Calculated properties

Q: What does DD-r²SCANH with spin-orbit coupling give for SrCa2SiH2 in Pnma?
A: The E_g^dir − E_g (DD-r2SCANH) is 0.00 eV.

Task: estimate the DD-r²SCANH with spin-orbit coupling result for trigonal K2PdC2 in P-3m1.
Answer: E_g^dir − E_g (DD-r2SCANH) 0.03 eV

Task: estimate the DD-r²SCANH with spin-orbit coupling result for rock-salt AgBr in Fm-3m.
Answer: E_g^dir − E_g (DD-r2SCANH) 1.75 eV

Q: What does DD-r²SCANH with spin-orbit coupling give for BaCu2ThSe4 in C2/m?
A: The E_g^dir − E_g (DD-r2SCANH) is 0.27 eV.

Q: What does DD-r²SCANH with spin-orbit coupling give for orthorhombic rubidium metaarsenite in Pbcm?
A: The E_g^dir − E_g (DD-r2SCANH) is 0.00 eV.

Q: What does DD-r²SCANH with spin-orbit coupling give for tetragonal CdInAlTe4 in I-4?
A: The E_g^dir − E_g (DD-r2SCANH) is 0.11 eV.

Task: estimate the DD-r²SCANH with spin-orbit coupling result for tetragonal Na5LaP8O24 in P422.
Answer: E_g^dir − E_g (DD-r2SCANH) 0.00 eV

Task: estimate the DD-r²SCANH with spin-orbit coupling result for monoclinic bismuth tantalate in C2/c.
Answer: E_g^dir − E_g (DD-r2SCANH) 0.21 eV

Q: What does DD-r²SCANH give for orthorhombic NaScSi2O6 in Pbcn?
A: The E_g^dir − E_g (DD-r2SCANH) is 0.15 eV.